Computed values

Formula  Space group  Case  Method  Result
Nb4C3S2  P-3m1  spin-orbit: if heavy  isotropic Eliashberg theory in r2SCAN  isotropic Migdal–Eliashberg critical temperature 0.0 K
Cs4Te3S3  P1  (10-2) surface  r2SCAN+rVV10  γ_surf 0.3 J/m2
LaSbSiO6  P6322  temperature: 300  r2SCAN  largest eigenvalue of κ_lat (r2SCAN, phonon BTE, T = 300 K) 11.51 W m-1 K-1; average lattice thermal conductivity κL at 300 K without isotope scattering (Boltzmann transport equation, r2SCAN) 11.13 W m-1 K-1; proportion of heat-carrying phonon scattering due to four-phonon interactions in an r2SCAN BTE calculation at 300 K 2.6 %; thermal-conductivity-weighted median phonon mean free path at 300 K from r2SCAN BTE calculations 50.8 nm; lattice thermal conductivity along the a axis at 300 K from the Boltzmann transport equation with r2SCAN 11.51 W m-1 K-1; κ_lat,b (300 K, BTE, r2SCAN) 11.51 W m-1 K-1
Li3GeSb3Te7  P3m1  -  r2SCAN  crystal density 5.33 g/cm^3; decomposition energy (negative if stable) 60 meV per atom; cohesive energy Ec 2.70 eV/atom
CoSn3F3  Im-3  -  r2SCAN+rVV10, calibrated  tin-119 chemical isomer shift 2.53 mm/s
Nb4VBeZn2  I4/mcm  -  r2SCAN  enthalpy of formation -0.1 eV/atom
SrCa3Sb4S8F4  P1  -  r2SCAN+rVV10  enthalpy of formation -2.0 eV/atom
TiS2  R-3m  -  r2SCAN+D4  computed smallest direct band-gap energy Eg,dir 0.60 eV
Rb4Pd  P-3m1  -  r2SCAN+rVV10  incompressibility 5 GPa
Co3PtGa4  P4/mmm  -  r2SCAN  G 66 GPa; Young modulus 176 GPa
Hf3TiB2C3  P3m1  -  phonons alone in r2SCAN, at 300 K  mean free path of conduction electrons at 300 K with the r2SCAN meta-GGA 12.9 nm
NiVO3  P-1  -  r2SCANh  computed smallest direct band-gap energy Eg,dir 1.92 eV; crystal density 5.41 g/cm^3; decomposition energy (negative if stable) 7 meV per atom